First-principles data

Task: estimate the PBEsol result for ScFeCo4Ga2 [No. 141].
Answer: highest magnetic moment on any atom 2.65 Bohr magnetons, spontaneous magnetization 0.62 T, magnitude of the spin polarisation P at the Fermi energy 82 % and energy of the lowest non-ferromagnetic order relative to the ferromagnetic state 48 meV per magnetic atom

Q: What does r²SCAN give for V7Fe17Ga8 [No. 107]?
A: The highest magnetic moment on any atom is 2.52 Bohr magnetons, the spontaneous magnetization is 0.06 T and the magnitude of the spin polarisation P at the Fermi energy is 6 %.

Q: What does r²SCAN give for La3Al2I4 [No. 156] (remark: the magnetic order is undecided)?
A: The highest magnetic moment on any atom is 0.37 Bohr magnetons, the spontaneous magnetization is 0.05 T and the magnitude of the spin polarisation P at the Fermi energy is 16 %.

Task: estimate the r²SCAN result for Li2Ca5MgSc4O11 [No. 160] (remark: the magnetic order is undecided).
Answer: highest magnetic moment on any atom 0.15 Bohr magnetons, spontaneous magnetization 0.03 T and magnitude of the spin polarisation P at the Fermi energy 6 %

Q: What does HSE06 give for ScNb3O6 [No. 148]?
A: The highest magnetic moment on any atom is 0.15 Bohr magnetons and the spontaneous magnetization is 0.00 T.

Task: estimate the r²SCAN result for Ba6Ga2O [No. 14] (remark: the magnetic order is undecided).
Answer: highest magnetic moment on any atom 0.07 Bohr magnetons, spontaneous magnetization 0.04 T and magnitude of the spin polarisation P at the Fermi energy 4 %

Task: estimate the r²SCAN+U result for FeAl2V3O12 [C2/m].
Answer: highest magnetic moment on any atom 3.92 Bohr magnetons, spontaneous magnetization 0.00 T and energy of the lowest non-ferromagnetic order relative to the ferromagnetic state -8 meV per magnetic atom

Task: estimate the r²SCAN+U result for CaVO2 [R-3m].
Answer: highest magnetic moment on any atom 2.20 Bohr magnetons, spontaneous magnetization 0.00 T and energy of the lowest non-ferromagnetic order relative to the ferromagnetic state -129 meV per magnetic atom

Q: What does r²SCAN give for IrPd4ZnGe [No. 123] (remark: the magnetic order is undecided)?
A: The highest magnetic moment on any atom is 0.69 Bohr magnetons, the spontaneous magnetization is 0.15 T, the magnitude of the spin polarisation P at the Fermi energy is 26 % and the energy of the lowest non-ferromagnetic order relative to the ferromagnetic state is 4 meV per magnetic atom.

Q: What does r²SCAN+U give for Mg4W2O9 [No. 15] (remark: the magnetic order is undecided)?
A: The highest magnetic moment on any atom is 0.39 Bohr magnetons, the spontaneous magnetization is 0.15 T and the energy of the lowest non-ferromagnetic order relative to the ferromagnetic state is 0.0 meV per magnetic atom.

Q: What does r²SCAN give for Ti7MnFe16Si8 [No. 107] (remark: the magnetic order is undecided)?
A: The highest magnetic moment on any atom is 2.93 Bohr magnetons, the spontaneous magnetization is 0.10 T, the magnitude of the spin polarisation P at the Fermi energy is 100 % and the energy of the lowest non-ferromagnetic order relative to the ferromagnetic state is 3 meV per magnetic atom.

Task: estimate the r²SCAN result for SmReCo [No. 63] (remark: 4f moments left out; the magnetic order is undecided).
Answer: highest magnetic moment on any atom 1.66 Bohr magnetons, spontaneous magnetization 0.18 T, magnitude of the spin polarisation P at the Fermi energy 2 % and energy of the lowest non-ferromagnetic order relative to the ferromagnetic state -22.4 meV per magnetic atom

Task: estimate the r²SCAN+U result for WO2 [No. 14].
Answer: highest magnetic moment on any atom 0.62 Bohr magnetons and spontaneous magnetization 0.00 T

Q: What does r²SCANh give for Mg12HfV4O18 [P2/m]?
A: The highest magnetic moment on any atom is 2.05 Bohr magnetons and the spontaneous magnetization is 0.00 T.

Task: estimate the r²SCAN+U result for Pb2MoO4 [Pc] (remark: the magnetic order is undecided).
Answer: highest magnetic moment on any atom 1.13 Bohr magnetons and spontaneous magnetization 0.20 T

Task: estimate the r²SCAN+rVV10 result for Nd10Bi5O11 [No. 87] (remark: 4f moments left out; the magnetic order is undecided).
Answer: highest magnetic moment on any atom 0.21 Bohr magnetons, spontaneous magnetization 0.01 T and magnitude of the spin polarisation P at the Fermi energy 27 %

Q: What does r²SCAN give for TlPb6BiNiSi6O21 [No. 155] (remark: the magnetic order is undecided)?
A: The highest magnetic moment on any atom is 1.71 Bohr magnetons, the spontaneous magnetization is 0.00 T and the energy of the lowest non-ferromagnetic order relative to the ferromagnetic state is 0.0 meV per magnetic atom.

Task: estimate the r²SCAN result for Sr4MgPd [No. 216] (remark: the magnetic order is undecided).
Answer: highest magnetic moment on any atom 0.08 Bohr magnetons, spontaneous magnetization 0.03 T and magnitude of the spin polarisation P at the Fermi energy 24 %

Q: What does r²SCAN give for Fe4Co3Ni [No. 229]?
A: The highest magnetic moment on any atom is 3.09 Bohr magnetons, the spontaneous magnetization is 2.33 T, the magnitude of the spin polarisation P at the Fermi energy is 67 % and the energy of the lowest non-ferromagnetic order relative to the ferromagnetic state is 175 meV per magnetic atom.

Task: estimate the r²SCAN+U result for Ba2NiWO6 [Fm-3m].
Answer: highest magnetic moment on any atom 1.73 Bohr magnetons, spontaneous magnetization 0.00 T and energy of the lowest non-ferromagnetic order relative to the ferromagnetic state -12 meV per magnetic atom
Experimentally, it has an ordered moment of 2.3 μB (perovskite, for Ni, neutron diffraction).

Q: What does r²SCAN give for ErFe2B2C [No. 139] (remark: 4f moments left out)?
A: The highest magnetic moment on any atom is 2.26 Bohr magnetons, the spontaneous magnetization is 0.00 T, the magnitude of the spin polarisation P at the Fermi energy is 0.00 % and the energy of the lowest non-ferromagnetic order relative to the ferromagnetic state is -53 meV per magnetic atom.

Task: estimate the r²SCAN+U result for ZnMnMo3O8 [No. 186].
Answer: highest magnetic moment on any atom 3.99 Bohr magnetons, spontaneous magnetization 0.00 T and energy of the lowest non-ferromagnetic order relative to the ferromagnetic state -5 meV per magnetic atom

Q: What does r²SCAN give for Hf2Co17 [No. 166]?
A: The highest magnetic moment on any atom is 1.91 Bohr magnetons, the spontaneous magnetization is 1.42 T, the magnitude of the spin polarisation P at the Fermi energy is 49 % and the energy of the lowest non-ferromagnetic order relative to the ferromagnetic state is 98 meV per magnetic atom.

Q: What does r²SCAN give for MnNi4Al2Si [No. 166]?
A: The highest magnetic moment on any atom is 3.67 Bohr magnetons, the spontaneous magnetization is 0.00 T, the magnitude of the spin polarisation P at the Fermi energy is 0.00 % and the energy of the lowest non-ferromagnetic order relative to the ferromagnetic state is -27 meV per magnetic atom.

Task: estimate the r²SCAN result for Mn5Ni [No. 38].
Answer: highest magnetic moment on any atom 3.63 Bohr magnetons, spontaneous magnetization 0.00 T and magnitude of the spin polarisation P at the Fermi energy 0.00 %

Q: What does r²SCANh give for MgSnVO3F3 [P21] (remark: the magnetic order is undecided)?
A: The highest magnetic moment on any atom is 1.49 Bohr magnetons, the spontaneous magnetization is 0.23 T and the energy of the lowest non-ferromagnetic order relative to the ferromagnetic state is 0.0 meV per magnetic atom.

Task: estimate the r²SCAN result for BaLa2O2 [I4/mmm].
Answer: highest magnetic moment on any atom 0.24 Bohr magnetons, spontaneous magnetization 0.00 T, magnitude of the spin polarisation P at the Fermi energy 0.00 % and energy of the lowest non-ferromagnetic order relative to the ferromagnetic state -7 meV per magnetic atom

Q: What does r²SCAN give for Ba3LaRuO6 [No. 167] (remark: the magnetic order is undecided)?
A: The highest magnetic moment on any atom is 0.64 Bohr magnetons, the spontaneous magnetization is 0.00 T and the energy of the lowest non-ferromagnetic order relative to the ferromagnetic state is 0.0 meV per magnetic atom.

Task: estimate the r²SCAN+U result for CuAu2O4 [No. 88].
Answer: highest magnetic moment on any atom 0.62 Bohr magnetons, spontaneous magnetization 0.11 T and energy of the lowest non-ferromagnetic order relative to the ferromagnetic state 3 meV per magnetic atom

Task: estimate the r²SCAN result for Bi2TiNbO7 [No. 5] (remark: the magnetic order is undecided).
Answer: highest magnetic moment on any atom 0.38 Bohr magnetons, spontaneous magnetization 0.08 T, magnitude of the spin polarisation P at the Fermi energy 100 % and energy of the lowest non-ferromagnetic order relative to the ferromagnetic state 3 meV per magnetic atom

Task: estimate the r²SCAN result for Mn2Ru4N [P-3m1].
Answer: highest magnetic moment on any atom 2.90 Bohr magnetons, spontaneous magnetization 0.00 T, magnitude of the spin polarisation P at the Fermi energy 0.00 % and energy of the lowest non-ferromagnetic order relative to the ferromagnetic state -198 meV per magnetic atom

Q: What does r²SCAN give for Ti5Fe7Sb4 [No. 215]?
A: The highest magnetic moment on any atom is 2.00 Bohr magnetons, the spontaneous magnetization is 0.15 T and the magnitude of the spin polarisation P at the Fermi energy is 11 %.